Q: What does DFT-r2SCAN give for Bi replacing Te (Bi(Te)) in Ag₂ZnSnS₃Te (P1, #1) (site fraction 1/5)?
A: The substitutional energy is 1.2 eV.

Task: estimate the DFT-HSE06 result for the (112̄0) surface of beryllium mercury zinc sulfide BeHgZn₂S₄ (R3m, #160) (7.5 Å slab).
Answer: calculated minimum vertical band gap 2.948 eV

Q: What does DFT-PBEsol give for Ba₂WO₃F₄ (Cc, #9) (remark: doubtful)?
A: The electron band mass is 1.86 m_e.

Q: What does PBEsol+D3 give for Si replacing N (Si(N)) (site 2 of 5) in ordered In₀.₆Ga₀.₄N (Cm, #8) (site fraction 1/15) (remark: doubtful: it includes the strain energy of another functional's geometry)?
A: The substitutional energy is 3.5 eV.